Calculated properties

Task: estimate the DFT (PBEsol) result for the Fe4Ni3(11-20) surface [R3m, no. 160] (4.9 Å thick).
Answer: DOS within ~0.2 eV of EF 1.128 states/eV per atom, spin polarization near EF -63.59 % and highest spin moment of any atom 2.933 μB

Task: estimate the DFT (PBEsol) result for the Sc6Sb5Te(010) surface [C2/m, no. 12] (6.2 Å thick).
Answer: DOS within ~0.2 eV of EF 0.625 states/eV per atom

Q: What does DFT (PBEsol) give for the MoCoGa(110) surface [I4mm, no. 107] (13.7 Å thick)?
A: The DOS within ~0.2 eV of EF is 0.833 states/eV per atom, the highest spin moment of any atom is 0.000 μB and the spin polarization near EF is 11.86 %.

Q: What does r2SCAN meta-GGA give for the Hf3Ge2(101) surface [P4/mbm, no. 127] (4.9 Å thick)?
A: The DOS within ~0.2 eV of EF is 0.749 states/eV per atom.

Task: estimate the r2SCAN+SOC result for the (001) surface of LaSn [Cmcm] (8.8 Å film).
Answer: DOS within ~0.2 eV of EF 0.721 states/eV per atom

Q: What does DFT (PBEsol) give for the Ag5Cu4(10-10) surface [P31m, no. 157] (8.3 Å thick) (remark: doubtful)?
A: The DOS within ~0.2 eV of EF is 0.285 states/eV per atom.

Q: What does r2SCAN meta-GGA give for TiPd2In [P63/mmc]?
A: The DOS within ~0.2 eV of EF is 0.366 states/eV per atom.

Task: estimate the HSE06 hybrid DFT result for the NbRh2Zn(100) surface [I4/mmm, no. 139] (4.0 Å thick).
Answer: DOS within ~0.2 eV of EF 0.703 states/eV per atom

Task: estimate the r2SCAN meta-GGA result for a (010) film of LaRu2B2 (about 9 Å thick).
Answer: DOS within ~0.2 eV of EF 0.578 states/eV per atom

Q: What does r2SCAN+SOC give for the (001) surface of Pt5P2 [C2/c] (7.3 Å film)?
A: The DOS within ~0.2 eV of EF is 0.518 states/eV per atom.

Q: What does optPBE-vdW give for CeOBiS2 [P4/nmm, no. 129]?
A: The DOS within ~0.2 eV of EF is 2.008 states/eV per atom, the spin polarization near EF is 85.80 % and the highest spin moment of any atom is 0.680 μB.

Q: What does DFT (PBEsol) give for the (100) surface of Ni2CuAl [I4/mmm] (7.4 Å film)?
A: The DOS within ~0.2 eV of EF is 0.553 states/eV per atom.